Task: estimate the PBE result for a slab cut parallel to the (10-10) plane of ZrGe (with a thickness of about 10 Å) (remark: doubtful).
Answer: density of electronic states g(E) within roughly 0.2 eV on either side of the Fermi level 0.295 states/eV per atom

Task: estimate the PBEsol result for the (11-20) facet of PdPtSbSn (P3m1, #156) (slab thickness = 6.2 Å).
Answer: density of electronic states g(E) within roughly 0.2 eV on either side of the Fermi level 0.474 states/eV per atom

Task: estimate the r2SCAN+rVV10 result for the (100) facet of ThFe2CSi (Cmcm, #63) (slab thickness = 7.7 Å).
Answer: density of electronic states g(E) within roughly 0.2 eV on either side of the Fermi level 0.631 states/eV per atom, DOS spin polarization near EF -28.32 % and largest local spin magnetic moment μ_spin 1.784 μ_B

Q: What does r²SCAN give for the (001) facet of rock salt HfN (slab thickness = 9.0 Å)?
A: The density of electronic states g(E) within roughly 0.2 eV on either side of the Fermi level is 0.426 states/eV per atom.

Q: What does PBEsol+D3(BJ) give for AuAg (P-6m2, #187)?
A: The density of electronic states g(E) within roughly 0.2 eV on either side of the Fermi level is 0.296 states/eV per atom and the mean Fermi velocity ⟨vF⟩ is 12.66 10⁵ m/s.

Task: estimate the PBE result for the (11-20) facet of TaNbC (P3m1, #156) (slab thickness = 6.2 Å).
Answer: density of electronic states g(E) within roughly 0.2 eV on either side of the Fermi level 0.889 states/eV per atom

Q: What does PBE give for the (100) surface of CSi3 (Fmm2) (5.1 Å film)?
A: The density of electronic states g(E) within roughly 0.2 eV on either side of the Fermi level is 0.417 states/eV per atom.

Q: What does LDA give for the (10-10) surface of VMoAs2 (P-3m1) (8.6 Å film)?
A: The density of electronic states g(E) within roughly 0.2 eV on either side of the Fermi level is 0.969 states/eV per atom.